DFT results

Crystal  Symmetry  Case  Theory  Remark  Result
wurtzite GaN  P63mc  B on Ga's site, charge 0, C3v symmetry, local vibrational mode: the 2nd highest of 4, degenerate  r2SCAN meta-GGA  may lie within the host's longitudinal optical band  ω_harm 759 cm^-1; harmonic LVM frequency for ¹⁰B instead of ¹¹B at the defect B site 773 cm^-1
gas-phase dissociation Zr(MeCp)Me(OMe) → Zr(MeCp)(OMe) + CH3  -  -  r2SCAN-D4//ωB97X-D3(BJ)  not checked against measurements  dissociation energy at 0 K 2.78 eV
clean Ru(0001) vs. methylated amorphous SiO2 as a proxy for SiOCH, with Si-CH3 and OH densities of 2.8 and 1.4 nm⁻²  -  initial uptake of bis(cyclopentadienyl)ruthenium after the inhibitor 3-hexyne (100 Pa; a layer with a one-molecule gap in each cell wherever it stays), 10 Pa precursor partial pressure  transition-state theory on rev-vdW-DF2//r2SCAN+rVV10 (no better than guessing on published processes)  this method missed its lab check on sticking probabilities; first steps on ideal surfaces, not a film's selectivity; one patch of a glass that a learned potential made; the slab may have a lower form; this approach missed its lab check on selectivity; uptake on Ru(0001) is rough; uptake on SiOCH may be too low  log10[uptake rate on Ru(0001) / uptake rate on SiOCH] at 150 °C 9.2; log10[uptake rate on Ru(0001) / uptake rate on SiOCH] at 250 °C 6.5; log10[uptake rate on Ru(0001) / uptake rate on SiOCH] at 350 °C 4.9
amorphous Si3N4 with NH2 and NH surface densities of 4.3 and 4.3 nm⁻², respectively  -  O atom (in C9H10O2Ru; bonded to C) of reacted RuCpEt(CO)2 (inserted into a surface Si-N bond), surface concentration Γ = 0.86 nm⁻²  r2SCAN ΔSCF on r2SCAN+rVV10 geometries  not checked against measurements; one small patch, and a learned potential made the glass; the surface is metastable, as it has a lower form; other products may be lower  core-level O 1s binding-energy shift (relative to O bonded to C in gaseous RuCpEt(CO)2) -2.52 eV; initial-state part of the O 1s shift (relative to O bonded to C in gaseous RuCpEt(CO)2) -1.47 eV; final-state (screening) part of the O 1s shift (relative to O bonded to C in gaseous RuCpEt(CO)2) -1.05 eV
CCC* on the Si-terminated RhSi(011) surface (MnP structure type, axes b < a < c)  -  -  optB88-vdW//rev-vdW-DF2  the same calculation in rev-vdW-DF2 missed its lab check  formation energy ΔEf with respect to gaseous CH4 and H2 6.44 eV
polar orthorhombic (Pca21) Hf0.5Zr0.5O2 with Al on 6.25% of the cation sites and compensating vacancies on 1.56% of the O sites  -  (111) film at -2% biaxial strain, one quasi-random Hf15Zr15Al2O63 cell  r2SCAN+rVV10  not checked against measurements; the polar phase is strongly distorted  computed VBM–CBM gap (counting any defect levels) 4.12 eV
α-Al2O3  R-3c  Ge on Al's site next to a vacancy of O, charge -2, spin 1/2, about C1 symmetry, nucleus: O with 4 Al at 1.86 to 1.96 Å, 3.0 Å from the atom with the most spin  HSE06 hybrid DFT  -  isotropic ¹⁷O HFCC -23.6 MHz; oxygen-17 anisotropic hyperfine constant b, defined by A∥ = a + 2b -2.32 MHz; ¹⁷O quadrupole coupling constant 1.99 MHz; η_EFG 0.59; ∫(ρ↑ − ρ↓) dV over the atom's Voronoi cell 0.024 electrons; PAW-sphere s spin population of the atom 0.003 electrons
He + Pd system (two neutral atoms in free space)  -  collision: head-on, energy: CM frame, electronic state: lowest found  scalar-relativistic MP2  not checked against measurements  r_min(E = 1 eV) 1.456 Å; r_min(E = 3 eV) 1.278 Å; r_min(E = 10 eV) 1.064 Å; r_min(E = 30 eV) 0.851 Å; r_min(E = 100 eV) 0.621 Å; r_min(E = 300 eV) 0.4404 Å
gaseous Ru(EtCp)⁺  -  cation of: (ethylcyclopentadienyl)ruthenium  ωB97M-V//ωB97X-D3(BJ)  -  ground-state multiplicity 1
aqueous protolytic equilibrium [Ni(H2O)6]²⁺ ⇄ [Ni(OH)(H2O)5]⁺ + H⁺  -  -  r2SCAN-D4/SMD//B3LYP-D4 with no outer waters and a literature proton hydration energy  the same calculation in ωB97M-V/SMD missed its lab check; the method's mean absolute error on like measurements is 4.0 log units  acid dissociation constant (pKa) at 25 °C 9.1
amorphous InGaZnO_x (In/Ga/Zn molar ratio 1/3/6)  -  84 O atoms, non-defective cell, melt-quench realization 2  LAK on r2SCAN geometries  such values missed their lab check; a learned potential made the glass  overall mean magnitude of the ¹⁷O NMR quadrupolar coupling C_Q 3.07 MHz; average magnitude of C_Q(¹⁷O) for the 31 O atoms bonded to 3 metals 4.24 MHz; average magnitude of C_Q(¹⁷O) for the 52 O atoms bonded to 4 metals 2.37 MHz
In-Zn-O in the amorphous phase (In:Zn at. ratio 1:5)  -  O atom (of a hydroxyl; neighbours Zn at 2.04 Å (which has 5 O), In at 2.14 Å (5 O), Zn at 2.14 Å (4 O); H at 1.017 Å; 1.02 Å from the defect) at interstitial H (charge -1; as a hydroxyl; nearest metals Zn at 2.3 Å, Zn at 2.3 Å, In at 2.5 Å, Zn at 2.6 Å and Zn at 2.6 Å)  r2SCAN ΔSCF  a learned potential made the glass; it may ionize in a larger cell; metals trap two of the electrons, and in HSE06 such forms are almost never as stable as charge +1; includes a lasting rearrangement of the glass; without the cell's charged background, about 0.2 eV higher per unit of positive charge  EB(O 1s) − ⟨EB(O 1s, defect-free film)⟩ 1.21 eV
atomic Al adsorbed on Al/Co-terminated CoAl(110)  -  -  rev-vdW-DF2  this method missed its lab check  formation energy against Al(s) -0.56 eV
A-La2O3  -  Al(La) defect, charge -1, spin 1/2, about Cs symmetry, nucleus: La with 7 O at 2.32 to 2.73 Å, 3.86 Å from the atom with the most spin, mean of 2 alike  HSE06 hybrid DFT  the cell is far too small for this state  ∫(ρ↑ − ρ↓) dV over the atom's Voronoi cell 0.005 electrons; d contribution to the site's PAW-sphere spin magnetisation 0.003 electrons; f-orbital spin population in the atom's PAW sphere 0.002 electrons
amorphous InGaZnO_x (In/Ga/Zn molar ratio 2/1/1)  -  O atom (bonded to 2 In and 2 Zn; 2.78 Å from the defect) at an O vacancy (charge +2; the missing O was bonded to 3 In; nearest metals In at 2.2 Å, In at 2.5 Å, Ga at 2.7 Å, Zn at 2.7 Å and Zn at 2.8 Å)  HSE06 on r2SCAN geometries  such values missed their lab check; a learned potential made the glass; includes a lasting rearrangement of the glass  ¹⁷O quadrupolar coupling constant C_Q -3.06 MHz
gas-phase reaction WF6(OH2) → WF6 + H2O  -  -  ωB97M(2)//PBE0-D3(BJ)  this method missed its lab check; a ligand is only loosely held  bond dissociation enthalpy at 298 K 3.3 kJ/mol
Ru(0001) with 4.0×10¹⁴ cm⁻² Cl adsorbed on the terrace  -  etch step *RuCl2 + *Cl → RuCl3(g) (the Ru is an adatom, and takes Cl from the terrace), periodic surface cell, 1.01 nm² in area  RPBE//r2SCAN+rVV10  not checked against measurements; other bonds change too  ΔEr for forming the adsorbed products, before they desorb 0.43 eV
SiH3(NiPr2) on dehydrated amorphous SiO2 with strained, exposed Si and 1.4 free OH/nm²  -  undissociated, 0.69 molecules/nm²  r2SCAN+rVV10  one small patch, and a learned potential made the glass; the surface is metastable, as it has a lower form; at best metastable, as a reacted form is lower in r2SCAN+rVV10  closest bonding distance of adsorbate N to surface Si 1.98 Å; largest adsorption-induced change in Si-N bond length 0.130 Å; largest adsorption-induced change in C-N bond length 0.092 Å; largest adsorption-induced change in Si-H bond length -0.015 Å
BN  F-43m  P on N's site at the intrinsic stacking fault on (111), charge 0  r2SCAN meta-GGA  not checked against measurements  E_seg at the site nearest the fault plane, negative for binding -0.160 eV; change in fault energy per 1% of sites, estimated for a dilute random solid solution -0.5 mJ/m²
amorphous InGaZnO4 surface with OH at an areal density of 6.9 nm⁻²  -  surface O atom (bonded to H and Ga, and to W of the adsorbate; donating an H bond to O; 1.4 Å below the adsorbate-free surface's top heavy atom) beside the adsorbed product of the step O-WF5* + H2O → O-WF4(OH)* + HF (earlier: WF6 binds at O-H and loses F as HF), surface concentration Γ = 0.86 nm⁻²  r2SCAN ΔSCF on r2SCAN+rVV10 geometries  its lab check passed, but had no case like this; one small patch, and a learned potential made the glass; the surface is metastable, as it has a lower form; the product may have lower forms  O 1s core-electron binding energy (CEBE) from the adsorbate-free substrate's vacuum level on a scale anchored to one measured line 537.01 eV; EB(O 1s) − EB(substrate O 1s) 2.47 eV; initial-state part of BE(O 1s) − BE(substrate O 1s) 1.40 eV; final-state component of the O 1s CLS (referenced to the substrate line) 1.07 eV
HfO2  Pca21  Al on Hf's site next to interstitial H, in its lowest form at each charge  HSE06 hybrid DFT  not checked against measurements  relaxation volume ΔV_rel of the 0 charge state -0.8 Å3; slope of the defect formation energy versus biaxial strain in the (001) plane (tensile positive) for charge state 0 35 meV/%; strain derivative of the defect formation energy under uniaxial tension along [100], charge state 0 -58 meV/%
Mo(110), with half a layer of O in threefold hollows (2×1)  -  surface Mo atom (bonded to H, O and 10 Mo; 1.2 Å below the adsorbate-free surface's top heavy atom; one of 2 alike) beside reacted AsH3 (split into AsH (on Mo) and 2 × H (on Mo)), coverage 0.89 per nm²  r2SCAN ΔSCF on r2SCAN+rVV10 geometries  its lab check passed, but had no case like this; other products may be lower  Mo 3d5/2 XPS peak position on a Fermi-referenced binding-energy scale calibrated with one measured line 228.05 eV; EB(Mo 3d5/2) − EB(substrate Mo 3d5/2) 0.16 eV; initial-state part of BE(Mo 3d5/2) − BE(substrate Mo 3d5/2) 0.25 eV; final-state component of the Mo 3d5/2 CLS (referenced to the substrate line) -0.09 eV
otherwise H-covered Si(001)-2×1  -  reaction SnH3* → SnH* + H2(g) (elimination from an adsorbed fragment; the group's H leaves with one of its own H atoms) at the two atoms of one dimer (Si-SnH3 and Si-H), 2.36 nm² cell  HSE06-D3(BJ)//r2SCAN+rVV10  not checked against measurements; a higher saddle may lie on the way; a lower path may exist; the surface rearranged as it relaxed  activation energy 1.42 eV; ΔE‡_rev (adsorbed products) 0.82 eV
hcp Ca  P63/mmc  -  r2SCAN + spin-orbit coupling  not checked against measurements  ballistic conductance per unit area across the (0001) plane 0.486 ×10¹⁵ S/m²; ballistic conductance per unit area across the (10-10) plane 0.424 ×10¹⁵ S/m²; ballistic conductance per unit area across the (11-20) plane 0.429 ×10¹⁵ S/m²; ballistic conductance per unit area across the (10-11) plane 0.455 ×10¹⁵ S/m²; ⟨G/A⟩ in the ballistic limit, averaged over all plane normals 0.456 ×10¹⁵ S/m²